Relaxed structures from a DFT study of Mn on B's site at the P core of the 30° Shockley partial in BP (F-43m)

They can include metastable forms and reference structures, such as a clean host or a free molecule. Learned potentials proposed many of the starting structures, and made any amorphous part.

The defect in the dipole's cell (B287MnP288, charge +2, net moment 4 μB), relaxed in r2SCAN:
576
Lattice="17.1489 -15.7539 0.7958 16.2748 15.7539 -0.6512 0 0 12.8304" pbc="T T T"
B 9.999 5.553 -0.209
P 10.003 7.544 -0.247
B 11.876 8.191 -0.154
B 22.996 8.185 -0.197
P 13.77 4.911 -0.094
P 19.336 4.91 -0.081
B 15.624 5.56 -0.077
B 21.174 5.57 -0.125
P 15.606 7.526 -0.094
P 21.155 7.523 -0.137
B 17.459 8.173 -0.093
P 17.463 10.136 -0.074
P 11.892 10.169 -0.138
B 13.767 10.808 -0.082
B 19.311 10.782 -0.094
P 11.961 2.28 -0.04
P 17.547 2.289 -0.005
B 13.815 2.945 -0.028
B 19.381 2.949 -0.034
P 19.33 12.741 -0.047
P 13.814 12.776 -0.018
B 15.686 13.43 0.002
P 15.793 -0.333 0.098
B 12.12 0.315 0.101
B 17.624 0.324 0.075
P 14.047 -2.959 0.198
B 21.471 -2.279 0.214
P 10.324 -0.366 0.172
B 10.364 -2.347 0.258
B 8.578 -5.031 0.381
B 25.287 -4.858 0.446
P 8.577 -3.119 0.379
P 25.293 -2.856 0.405
P 6.718 -5.634 0.466
B 4.891 -2.373 0.554
B 27.209 -2.251 0.724
P 4.92 -0.393 0.663
B 3.151 0.327 0.758
P 32.962 -0.336 0.914
P 3.29 2.312 0.896
B 5.144 2.963 0.932
B 31.147 0.336 0.964
P 27.366 -0.283 1.087
P 5.284 4.935 1.078
B 27.601 3.021 1.227
B 7.163 5.613 1.216
P 27.621 4.963 1.259
B 9.068 8.224 1.32
P 9.131 2.236 1.448
P 25.77 2.393 1.411
P 10.963 4.914 1.432
B 23.937 5.606 1.374
P 23.924 7.546 1.38
B 10.993 2.938 1.535
B 22.145 2.965 1.506
P 16.56 4.907 1.536
P 22.107 4.924 1.466
B 12.827 5.565 1.489
B 18.406 5.559 1.523
P 12.815 7.54 1.467
P 18.385 7.52 1.508
B 14.678 8.183 1.504
B 20.231 8.17 1.479
P 20.228 10.124 1.493
P 14.689 10.153 1.525
B 16.549 10.8 1.539
P 7.648 -0.546 1.592
B 20.408 0.333 1.647
P 14.768 2.287 1.595
P 20.32 2.297 1.569
B 16.611 2.943 1.586
P 16.589 12.767 1.596
B 18.445 13.42 1.585
B 16.817 -12.771 1.734
P 13.028 -0.344 1.73
P 18.577 -0.329 1.68
P 24.077 -0.275 1.668
B 14.859 0.322 1.694
P 14.964 -13.433 1.751
P 16.865 -10.806 1.8
B 18.723 -10.152 1.813
P 18.743 -8.184 1.843
B 15.037 -7.532 1.844
P 15.022 -5.571 1.837
B 16.867 -4.914 1.825
P 16.824 -2.95 1.783
B 13.115 -2.309 1.8
B 18.668 -2.293 1.778
B 9.361 0.286 1.757
B 13.187 -10.143 1.852
P 13.192 -8.187 1.874
B 20.605 -7.53 1.882
P 20.6 -5.559 1.87
B 11.322 -4.944 1.892
B 22.46 -4.896 1.928
P 11.29 -2.985 1.859
P 22.431 -2.924 1.864
B 24.284 -2.232 1.923
P 24.337 -8.166 2.004
B 9.499 -7.567 1.97
P 9.491 -5.625 1.978
B 7.642 -2.441 1.966
B 25.763 0.534 1.989
P 26.233 -5.539 2.093
B 5.797 -4.989 2.091
P 5.803 -3.046 2.119
B 28.116 -4.916 2.249
B 5.944 0.231 2.226
P 28.155 -2.943 2.318
B 30.055 -2.312 2.387
P 2.26 -0.345 2.358
B 0.445 0.331 2.408
P 5.963 2.168 2.454
P 30.243 -0.333 2.553
B 28.463 0.337 2.636
P 28.513 2.331 2.778
P 8.146 5.074 2.847
B 26.701 5.613 2.883
B 24.843 3.111 2.979
P 24.842 5.012 2.973
B 10.035 5.599 2.996
P 10.025 7.578 2.964
B 23.003 8.178 3.01
P 23.058 2.332 3.115
P 13.771 4.909 3.114
P 19.341 4.909 3.126
B 15.625 5.561 3.131
B 21.18 5.568 3.082
P 15.608 7.528 3.113
P 21.159 7.523 3.071
B 11.889 8.211 3.056
B 17.462 8.176 3.115
P 17.468 10.141 3.133
P 11.897 10.184 3.073
B 13.769 10.815 3.13
B 19.321 10.789 3.114
B 23.093 0.354 3.22
P 11.981 2.273 3.172
P 17.553 2.289 3.201
B 13.827 2.94 3.176
B 19.388 2.947 3.172
P 13.811 12.782 3.196
P 19.354 12.753 3.163
B 15.681 13.432 3.215
P 17.718 -13.438 3.331
B 19.589 -12.777 3.342
P 15.81 -0.333 3.301
P 21.305 -0.316 3.285
B 12.075 0.307 3.323
B 17.642 0.325 3.278
Mn 7.925 2.861 3.255
B 14.071 -12.763 3.38
P 14.102 -10.801 3.437
P 19.644 -10.808 3.417
B 15.95 -10.148 3.416
P 15.962 -8.184 3.443
B 17.814 -7.531 3.445
P 17.802 -5.566 3.437
B 14.093 -4.922 3.442
P 14.052 -2.961 3.404
P 19.613 -2.947 3.406
B 15.887 -2.298 3.377
B 21.459 -2.278 3.426
P 10.242 -0.388 3.404
B 21.516 -10.159 3.471
P 10.428 -8.203 3.55
P 21.541 -8.183 3.501
B 12.268 -7.541 3.49
P 12.255 -5.587 3.484
B 19.655 -4.912 3.457
B 10.357 -2.342 3.467
B 23.41 -7.527 3.594
P 23.418 -5.539 3.566
B 8.555 -4.965 3.593
P 8.54 -3.003 3.593
P 25.305 -2.869 3.607
P 6.717 -5.627 3.675
B 25.294 -4.866 3.654
B 4.935 -2.366 3.774
B 27.233 -2.264 3.915
P 5.064 -0.392 3.873
B 25.798 0.53 3.877
B 3.241 0.317 3.954
P 32.941 -0.335 4.145
P 3.365 2.299 4.141
P 27.478 -0.297 4.189
B 31.121 0.336 4.198
B 5.27 2.941 4.185
P 5.31 4.926 4.279
B 27.615 3.026 4.405
P 25.793 2.388 4.48
P 27.626 4.966 4.458
B 7.187 5.583 4.459
B 9.071 8.223 4.535
P 10.97 4.899 4.648
B 23.936 5.606 4.607
P 23.924 7.546 4.604
B 22.14 2.967 4.725
P 16.563 4.908 4.743
P 22.105 4.926 4.683
B 12.83 5.563 4.699
B 18.408 5.56 4.729
P 12.818 7.538 4.675
P 18.386 7.521 4.715
B 14.68 8.183 4.713
B 20.231 8.17 4.686
P 20.229 10.124 4.703
P 14.692 10.152 4.732
B 16.553 10.8 4.746
P 24.182 -0.269 4.765
P 9.341 2.12 4.837
P 14.777 2.287 4.804
P 20.316 2.297 4.786
B 11.101 2.919 4.78
B 16.616 2.944 4.794
P 16.594 12.767 4.8
B 18.452 13.423 4.788
P 13.051 -0.347 4.921
P 18.567 -0.329 4.904
B 14.873 0.321 4.89
B 20.391 0.332 4.877
P 14.96 -13.433 4.966
B 16.815 -12.77 4.95
P 16.865 -10.805 5.011
B 18.725 -10.152 5.024
P 15.022 -5.57 5.046
B 16.866 -4.914 5.034
P 16.823 -2.951 4.993
B 13.121 -2.312 5.003
B 18.665 -2.294 4.989
B 13.19 -10.14 5.057
P 13.193 -8.186 5.082
P 18.745 -8.183 5.052
B 15.037 -7.531 5.052
B 20.607 -7.53 5.092
P 20.603 -5.557 5.078
B 11.325 -4.948 5.095
B 22.466 -4.891 5.137
P 11.298 -2.991 5.063
P 22.441 -2.916 5.069
B 24.307 -2.225 5.114
B 9.352 0.205 5.074
P 24.348 -8.181 5.241
B 9.5 -7.568 5.166
P 9.493 -5.627 5.166
P 26.23 -5.538 5.307
B 5.796 -4.991 5.305
B 7.631 -2.436 5.268
P 5.802 -3.05 5.35
B 28.111 -4.912 5.463
P 28.145 -2.934 5.536
P 2.291 -0.344 5.547
B 5.931 0.305 5.525
B 30.039 -2.306 5.602
B 0.474 0.333 5.599
P 7.634 -0.546 5.681
P 30.159 -0.322 5.789
P 6.216 2.26 5.814
B 28.313 0.359 5.874
P 28.468 2.337 5.99
P 8.145 4.874 6.107
B 26.706 5.603 6.089
B 8.164 2.865 6.181
B 24.903 2.96 6.178
P 24.873 4.932 6.176
B 10.014 5.553 6.208
P 10.008 7.544 6.17
B 22.996 8.184 6.218
P 23.083 2.312 6.316
P 13.78 4.911 6.326
P 19.337 4.91 6.335
B 15.631 5.564 6.34
B 21.174 5.57 6.29
P 15.61 7.529 6.322
P 21.156 7.524 6.279
B 11.879 8.192 6.261
B 17.463 8.177 6.324
P 17.468 10.141 6.342
P 11.894 10.169 6.278
B 13.768 10.809 6.334
B 19.318 10.79 6.323
B 23.227 0.357 6.401
P 12.036 2.276 6.401
P 17.549 2.289 6.412
B 13.86 2.944 6.405
B 19.382 2.949 6.381
P 13.815 12.777 6.398
P 19.343 12.753 6.372
B 15.687 13.431 6.417
P 17.732 -13.437 6.533
P 15.796 -0.334 6.515
P 21.376 -0.317 6.472
B 12.151 0.303 6.522
B 17.625 0.324 6.491
B 14.049 -12.769 6.59
B 19.602 -12.776 6.55
P 14.094 -10.804 6.646
P 19.654 -10.81 6.622
B 15.946 -10.151 6.624
P 17.803 -5.565 6.645
P 14.049 -2.96 6.615
P 19.618 -2.943 6.611
B 15.883 -2.299 6.587
B 21.47 -2.279 6.63
P 10.373 -0.418 6.619
B 21.529 -10.168 6.678
P 15.961 -8.185 6.651
P 21.546 -8.187 6.708
B 12.266 -7.543 6.698
B 17.814 -7.531 6.653
P 12.251 -5.588 6.695
B 14.089 -4.922 6.652
B 19.658 -4.91 6.664
B 10.386 -2.376 6.69
P 10.423 -8.202 6.757
B 23.412 -7.523 6.81
P 23.417 -5.538 6.777
B 8.581 -5.034 6.798
P 8.586 -3.124 6.798
P 25.292 -2.858 6.822
P 6.721 -5.634 6.882
B 25.288 -4.86 6.866
B 4.908 -2.35 6.979
B 27.208 -2.252 7.14
P 4.964 -0.353 7.1
B 3.179 0.332 7.184
P 32.964 -0.336 7.33
B 31.148 0.336 7.379
P 3.368 2.31 7.351
B 5.274 2.955 7.416
P 27.365 -0.284 7.502
P 5.31 4.924 7.499
B 27.599 3.021 7.641
P 27.62 4.963 7.674
B 7.193 5.55 7.661
B 9.07 8.214 7.739
P 25.769 2.393 7.826
P 10.967 4.902 7.85
B 23.937 5.605 7.789
P 23.925 7.544 7.795
P 9.158 2.234 7.889
B 11.017 2.928 7.932
B 22.145 2.966 7.922
P 22.107 4.924 7.882
B 12.828 5.563 7.906
B 18.408 5.561 7.939
P 12.814 7.536 7.882
P 18.387 7.521 7.924
B 14.677 8.183 7.92
B 20.232 8.172 7.894
P 20.231 10.126 7.909
P 14.688 10.152 7.94
P 7.676 -0.549 8.018
P 14.786 2.287 8.024
P 20.319 2.297 7.985
B 16.621 2.944 8.011
P 16.564 4.908 7.954
B 16.549 10.801 7.954
P 16.59 12.767 8.01
B 18.446 13.424 7.999
P 18.577 -0.329 8.097
P 24.076 -0.276 8.083
B 14.868 0.321 8.117
B 20.408 0.334 8.062
P 14.966 -13.433 8.165
B 16.82 -12.77 8.15
P 16.867 -10.805 8.216
B 18.728 -10.153 8.228
B 16.867 -4.914 8.241
P 16.824 -2.95 8.199
B 13.12 -2.313 8.222
B 18.668 -2.293 8.194
P 13.041 -0.348 8.155
B 9.391 0.279 8.156
B 13.186 -10.142 8.267
P 13.192 -8.187 8.29
P 18.745 -8.184 8.259
B 15.036 -7.531 8.259
B 20.607 -7.534 8.298
P 15.022 -5.57 8.254
P 20.601 -5.561 8.286
B 11.326 -4.953 8.316
B 22.46 -4.895 8.346
P 11.299 -2.999 8.288
P 22.429 -2.924 8.28
B 24.282 -2.233 8.338
P 24.354 -8.207 8.44
B 9.5 -7.569 8.386
P 9.493 -5.628 8.395
B 7.65 -2.445 8.385
B 25.762 0.534 8.404
P 26.232 -5.547 8.511
B 5.799 -4.986 8.507
P 5.81 -3.042 8.537
B 28.114 -4.92 8.665
P 28.154 -2.947 8.734
B 6.026 0.294 8.679
B 30.053 -2.313 8.802
P 2.267 -0.342 8.771
B 0.448 0.332 8.821
P 30.241 -0.334 8.966
P 6.214 2.258 9.022
B 28.461 0.338 9.05
P 28.511 2.331 9.191
P 8.133 4.872 9.318
B 26.701 5.613 9.299
B 8.13 2.868 9.38
B 24.842 3.112 9.394
P 24.842 5.012 9.389
B 10.005 5.55 9.414
P 10.004 7.541 9.378
B 23.003 8.177 9.425
P 23.058 2.333 9.531
P 13.769 4.908 9.531
P 19.342 4.909 9.542
B 15.624 5.56 9.547
B 21.181 5.568 9.497
P 15.607 7.527 9.529
P 21.159 7.523 9.486
B 11.875 8.191 9.47
B 17.461 8.177 9.53
P 17.468 10.141 9.548
P 11.89 10.17 9.487
B 13.763 10.808 9.544
B 19.321 10.791 9.528
B 23.093 0.355 9.635
P 11.963 2.275 9.585
P 17.557 2.289 9.622
B 13.817 2.941 9.596
B 19.391 2.947 9.591
P 13.808 12.777 9.61
P 19.355 12.755 9.575
B 15.677 13.43 9.628
P 17.724 -13.437 9.74
P 15.813 -0.333 9.722
P 21.305 -0.314 9.7
B 12.07 0.311 9.741
B 17.644 0.325 9.697
B 14.067 -12.762 9.791
B 19.598 -12.775 9.756
P 19.65 -10.808 9.831
B 15.948 -10.147 9.828
P 14.054 -2.961 9.824
P 19.613 -2.946 9.821
B 15.888 -2.298 9.795
B 21.458 -2.276 9.84
P 10.234 -0.378 9.817
P 14.101 -10.801 9.851
B 21.524 -10.165 9.888
P 15.961 -8.183 9.857
P 21.545 -8.187 9.916
B 12.269 -7.543 9.908
B 17.813 -7.53 9.858
P 12.257 -5.59 9.905
P 17.802 -5.565 9.852
B 14.093 -4.923 9.861
B 19.654 -4.911 9.871
B 10.353 -2.336 9.886
P 10.428 -8.204 9.966
B 23.415 -7.534 10.009
P 23.42 -5.545 9.98
B 8.555 -4.968 10.01
P 8.54 -3.007 10.011
P 25.305 -2.871 10.022
P 6.718 -5.629 10.089
B 25.294 -4.868 10.068
B 4.936 -2.355 10.183
B 27.233 -2.266 10.33
P 5.072 -0.376 10.284
B 25.799 0.53 10.292
B 3.241 0.321 10.364
P 3.362 2.303 10.55
P 27.477 -0.299 10.603
P 32.937 -0.337 10.555
B 31.117 0.336 10.61
B 5.258 2.945 10.614
P 5.304 4.922 10.705
B 27.615 3.026 10.82
P 25.794 2.387 10.894
P 27.626 4.965 10.874
B 7.184 5.556 10.868
B 9.066 8.217 10.947
B 23.936 5.606 11.023
P 23.925 7.546 11.019
P 9.109 2.232 11.092
B 10.984 2.922 11.142
B 22.142 2.968 11.141
P 10.954 4.899 11.057
P 22.105 4.926 11.098
B 12.82 5.558 11.113
B 18.406 5.559 11.144
P 12.811 7.532 11.089
P 18.385 7.519 11.13
B 14.675 8.179 11.127
B 20.23 8.168 11.1
P 14.688 10.148 11.146
P 20.226 10.121 11.117
P 24.182 -0.268 11.18
P 14.765 2.288 11.219
P 20.318 2.297 11.202
B 16.609 2.944 11.211
P 16.561 4.907 11.159
B 16.549 10.797 11.16
P 16.59 12.764 11.213
B 18.445 13.419 11.199
P 13.04 -0.341 11.338
P 18.569 -0.329 11.321
B 14.866 0.323 11.307
B 20.392 0.333 11.293
P 14.953 -13.433 11.374
B 16.804 -12.769 11.354
P 16.861 -10.804 11.422
B 18.721 -10.148 11.433
P 16.824 -2.951 11.409
B 13.116 -2.307 11.42
B 18.666 -2.293 11.405
B 9.271 0.279 11.424
B 13.19 -10.141 11.473
P 13.194 -8.187 11.498
P 18.742 -8.18 11.464
B 15.037 -7.531 11.468
B 20.605 -7.527 11.502
P 15.023 -5.571 11.463
P 20.603 -5.555 11.49
B 11.323 -4.944 11.512
B 16.867 -4.915 11.45
B 22.465 -4.887 11.545
P 11.292 -2.982 11.478
P 22.441 -2.913 11.48
B 24.307 -2.223 11.527
P 24.349 -8.202 11.645
B 9.5 -7.569 11.582
P 9.493 -5.627 11.582
P 26.229 -5.544 11.72
B 5.793 -4.995 11.717
B 7.62 -2.436 11.68
P 5.794 -3.056 11.759
B 28.109 -4.915 11.877
P 28.144 -2.937 11.95
B 5.9 0.302 11.95
B 30.038 -2.307 12.017
P 2.279 -0.348 11.952
B 0.464 0.332 12.006
P 7.605 -0.543 12.085
P 30.158 -0.323 12.203
P 6.159 2.267 12.235
B 28.312 0.359 12.288
P 28.469 2.336 12.405
P 8.119 4.888 12.524
B 26.707 5.603 12.504
B 8.093 2.888 12.59
B 24.905 2.961 12.593
P 24.874 4.932 12.592
P 23.085 2.313 12.732
B 23.227 0.358 12.816
P 17.708 -13.436 12.933
B 19.559 -12.773 12.938
P 21.378 -0.317 12.888
B 14.049 -12.77 13.004
P 19.64 -10.806 13.031
B 15.946 -10.151 13.038
P 19.619 -2.943 13.026
B 15.882 -2.298 13.001
P 14.095 -10.805 13.061
B 21.514 -10.158 13.089
P 15.961 -8.186 13.065
P 21.539 -8.18 13.118
B 12.266 -7.542 13.113
B 17.814 -7.531 13.067
P 12.25 -5.586 13.109
P 17.804 -5.565 13.06
B 14.088 -4.921 13.066
B 19.658 -4.909 13.078
P 10.423 -8.202 13.173
B 23.405 -7.512 13.205
P 23.414 -5.531 13.182
